DFT results

## 4H-SiC, (Ge_Si + V_C) complex, lowest-energy structure taken separately for each charge
DD-r2SCAN results
remark: not checked against measurements
defect relaxation volume for q = 0: 0.6 Å3
formation energy sensitivity to equibiaxial tensile strain in the (001) plane for the defect with charge 0, ∂E_form/∂ε: 1 meV/%
rate of change of the formation energy with uniaxial-stress tensile strain along [100], q = 0, lowest value over orientations: -57 meV/%
rate of change of the formation energy with uniaxial-stress tensile strain along [100], q = 0, highest value over orientations: 116 meV/%